Computed values

transition-state theory on r2SCAN+rVV10 gives the reaction Al-O + NH3 → Al-NH2 + H-O of one molecule with one Al-O bond in amorphous LaAlO3 (at one 1.78 Å bond picked for a low transition state, with the attacked Al bonded to 4 O, and the leaving O to 2 Al and 2 La at angles of 99°, 109° and 136° to the bond) (remark: not checked against measurements; a learned potential made the glass; other bonds change too; the search is unsure in glasses with a metal; includes a lasting rearrangement of the glass; no tunnelling or back reaction) a log₁₀ of the pseudo-first-order rate constant per bond in s⁻¹, in equilibrium with gas at 1 bar and 400 °C of 1.2 and a log₁₀ of the pseudo-first-order rate constant per bond in s⁻¹, in equilibrium with gas at 1 bar and 900 °C of 2.8.
transition-state theory on r2SCAN+rVV10 gives the reaction Zn-O + H2O → Zn-OH + H-O of one molecule with one Zn-O bond in amorphous ZnSnO3 (at one 2 Å bond picked for a low transition state, with the attacked Zn bonded to 4 O, and the leaving O to 2 Zn and 1 Sn at angles of 97° and 125° to the bond) (remark: not checked against measurements; a learned potential made the glass; other bonds change too; may be several orders of magnitude too high; the search is unsure in glasses with a metal; includes a lasting rearrangement of the glass; no tunnelling or back reaction) a log₁₀ of the pseudo-first-order rate constant per bond in s⁻¹, in equilibrium with gas at 1 bar and 25 °C of 1.7.